Simulation summary

PET-OMAD-S (machine-learned potential) predicts that CdAlGaS₄ (I4̄, no. 82) has a C44 of 32.30 GPa, a maximum zone-centre phonon frequency ω_max of the modelled cell of 439.1 1/cm, a Voigt-Reuss-Hill Poisson ratio ν_VRH of 0.262, an isotropic aggregate VP of 4.462 km s⁻¹, a shear sound speed (polycrystalline) of 2.533 km s⁻¹ and a θD from elastic constants of 298.7 K.